Calculated properties

1. RbKH2Cl4 (space group I422): GGA-PBEsol static dielectric constant 7.9
2. Nb2InScS8 (space group P2): r²SCAN+D3(BJ)-ATM (remark: doubtful) static dielectric constant 64.6